Simulation summary

| compound | space group | system | theory | remark | result | measured |
|---|---|---|---|---|---|---|
| cubic ruthenium aluminide(001) | P213, no. 198 | film thickness 9.5 Å | DFT (PBEsol) | doubtful: it includes the strain energy of another functional's geometry | surface formation energy 2.48 J/m² | - |
| TaSn2S3Se3 | - | arsenic replacing sulfur (site 1 of 3) in a sheet, 1/9 substitution | DFT (PBE) | - | lattice parameter along the a axis 3.679 Å; lattice constant b 19.95 Å; vertical height h between the lowest and highest atoms 3.537 Å; average nearest-neighbor distance at the 3-coordinate dopant site 2.643 Å; ΔA_atom/A_atom 0.116 % | - |
| Al3InPAs3 | Amm2 | - | DFT (PBEsol) | - | lattice parameter along the a axis 4.055 Å; lattice constant b 8.086 Å; c lattice constant 11.44 Å | - |
| chalcopyrite ZnSnP2 | I-42d | Au substituting for Zn, 1 in 8 | PBE+D3 | doubtful: it includes the strain energy of another functional's geometry | energy of substitution 1.13 eV | - |
| Fe3MnPtNi | P4mm | (110) surface, 5.4 Å film | DFT (PBEsol) | - | workfunction 4.78 eV | - |
| Th2S3-type titanium sesquioxide(001) | - | film thickness 16.4 Å | DFT (PBE) | doubtful | workfunction 3.48 eV | Ti2O3 (R-3c): work function = 3.9 eV (single crystal, (10-12) face, UHV cleaved) |
| orthorhombic InGaAlAs3(100) | Imm2, no. 44 | film thickness 4.2 Å | DFT (PBE) | - | electron affinity χ 3.75 eV | - |
| KBe2BO3F2 | R32 | P substituting for O, 1 in 12 | r2SCAN meta-GGA | - | total magnetic moment per cell 1 μB; maximum local spin moment 0.214 μB | - |
| rhombohedral Hg2Zn8SeS5Te4 | R3m, no. 160 | - | PET-OMAD-S (machine-learned potential) | - | isotropic shear modulus μ (Hill approximation) 22.00 GPa; modulus of elasticity (Hill average) 58.43 GPa; second-order elastic constant C11 85.04 GPa; second-order elastic constant C12 38.43 GPa; second-order elastic constant C13 37.99 GPa; second-order elastic constant C33 113.8 GPa | - |
| tetragonal TiVO4(100) | I-4m2, no. 119 | film thickness 7.5 Å | DFT (PBEsol) | doubtful: it includes the strain energy of another functional's geometry | surface formation energy 0.55 J/m² | - |
| trigonal Hf2TiCN2 | P3m1, no. 156 | sulfur replacing carbon, 1/4 substitution | DFT (PBEsol) | - | energy of substitution 0.16 eV | - |
| AlPO4 | I-4 | neutral P vacancy, under -1% of biaxial strain in the (001) plane, 48-atom cell | DFT-LDA | - | total magnetic moment per cell 5 μB; maximum local spin moment 1.206 μB | - |
| monoclinic Pt3NiSi4 | Pm, no. 6 | - | DFT (PBE) | - | E_form -0.63 eV atom⁻¹ | - |
| tetragonal AuZr2(001) | I4/mmm, no. 139 | film thickness 5.7 Å | DFT-LDA | - | mean density of states in a window of roughly ±0.2 eV centred on EF 1.786 states/eV per atom | - |
| cubic Mg2CeLa(110) | Fm-3m, no. 225 | film thickness 5.4 Å | DFT-LDA | - | workfunction 3.59 eV | - |
| orthorhombic PtPd3Ge4 | Cmc21, no. 36 | - | PET-OMat-S (machine-learned potential) | - | volume per atom 16.7 Å^3/atom | - |
| monoclinic YSc4N5 | C2/m, no. 12 | - | PET-OMat-S (machine-learned potential) | - | E_form -1.90 eV atom⁻¹ | - |
| monoclinic SnSi4C2Ge3 | Cm, no. 8 | - | DFT (PBEsol) | - | E_form 0.22 eV atom⁻¹ | - |
| orthorhombic TiNiSi2(100) | Pmn21, no. 31 | film thickness 9.5 Å | r2SCAN meta-GGA | doubtful: it includes the strain energy of another functional's geometry | surface formation energy 1.47 J/m² | - |
| monoclinic HfTi2Nb3C3N3 | Cm, no. 8 | - | MACE-MPA-0 (machine-learned potential) | doubtful: the cell and its end members may not have kept one structure | ΔH_mix relative to HfTi2Nb3N6 (C2/m) and HfTi2Nb3C6 (C2/m) -54.02 meV atom⁻¹ | - |
| wolframite-type indium vanadate | P2/c, no. 13 | neutral vanadium antisite on the indium site, simulation box of 24 atoms | DFT (PBE) | - | total magnetic moment per cell 2 μB | - |
| Zr2CN | R-3m | (10-10) surface, 3.8 Å film | DFT-LDA | - | mean density of states in a window of roughly ±0.2 eV centred on EF 0.415 states/eV per atom | - |
| CoZrP2 | P4/nmm | (100) surface, 3.6 Å film | PET-OMat-S (machine-learned potential) | - | surface formation energy 1.47 J/m² | - |
| orthorhombic In5Ga2AlSb8 | Amm2, no. 38 | neutral lithium in an interstitial position, 32 atoms per supercell, pure elements as reference | r2SCAN meta-GGA | doubtful | formation energy E_f -0.16 eV | - |
| orthorhombic Sc2InN3(001) | Immm, no. 71 | film thickness 9.6 Å | DFT (PBEsol) | - | average distance from each atom to its closest neighbor 2.140 Å; film thickness t from the outermost nuclear positions 8.052 Å; shortest interatomic distance 2.110 Å | - |
| rhombohedral InAlNSb | R3m, no. 160 | - | DFT (PBE) | - | lattice parameter along the a axis 3.944 Å; c lattice constant 19.84 Å; theoretical density 5.173 g/cm3; average distance from each atom to its closest neighbor 2.175 Å; shortest interatomic distance 1.868 Å | - |
| CaF2-type cobalt disilicide | - | gallium replacing silicon, 1/16 substitution | PET-OMat-S (machine-learned potential) | - | energy of substitution 0.61 eV | - |
| tetragonal SrPtGe3(100) | I4mm, no. 107 | film thickness 6.7 Å | DFT (PBEsol) | doubtful | mean density of states in a window of roughly ±0.2 eV centred on EF 0.459 states/eV per atom | - |
| Mg4H7F | Amm2 | Ag substituting for Mg (site 1 of 3), 1 in 8 | r2SCAN meta-GGA | - | total magnetic moment per cell 1 μB; maximum local spin moment 0.271 μB | - |
| monoclinic TaSnS4 | P2/m, no. 10 | neutral interstitial tin, 24 atoms per supercell, pure elements as reference | optB88-vdW | doubtful: it includes the strain energy of another functional's geometry | formation energy E_f 0.92 eV | - |
| hexagonal NbMoS4 | P-6m2, no. 187 | ε_biaxial = +3%, strain plane (0001) | SCAN | doubtful | mean density of states in a window of roughly ±0.4 eV centred on EF 0.365 states/eV per atom | - |
| tetragonal Zr3Ga2(100) | P4/mbm, no. 127 | film thickness 10.9 Å | RPBE | - | mean density of states in a window of roughly ±0.2 eV centred on EF 1.268 states/eV per atom | - |